DFT results

With HSE06, we obtain for zinc-blende indium(III) nitride a calculated bandgap energy of 0.52 eV. Experiment gives InN (F-43m) a band gap of 0.61 eV (zincblende, direct).